| Compound | Space group | Functional | Average distance from Ba to its 16 nearest neighbors [Å] | Average distance from Sr to its 16 nearest neighbors [Å] |
|---|---|---|---|---|
| ordered Ba0.25Sr0.75CaSn | Pm | hybrid DFT (HSE06) | 4.043 | 4.020 |